Computed values

LAK on r2SCAN geometries run on a-InGaZnO4 obtained at a quenching rate of 270 K ps⁻¹, In atom (bonded to 6 O; 3.94 Å from the defect) at an O vacancy (charge +2; the missing O was bonded to 2 Ga and 1 Zn; nearest metals Ga at 2.1 Å, Ga at 2.7 Å, Zn at 2.7 Å, Ga at 3.4 Å and Zn at 3.9 Å) (remark: such values missed their lab check, which had only other elements; a learned potential made the glass) finished: quadrupole coupling C_Q of ¹¹⁵In = 241 MHz